First-principles data

[PBEsol on rescaled r2SCAN geometries] one additional S atom incorporated in an amorphous Ti37Al27C36 matrix, mean over cells, equilibrium with ideal triplet S2 gas at half occupancy of the most stable site (remark: not checked against measurements; a site's energy may be too low, if the glass itself settled; a cell of the glass isn't fully settled; a most stable site has a host atom moved to another place, and a lower one may have been missed; the glass itself settled at a site, which makes this unsure; a learned potential made the glass): log10 of the gas pressure in bar (25 °C) = -72.6, log10 of the gas pressure in bar (100 °C) = -56.0, log10 of the gas pressure in bar (400 °C) = -26.7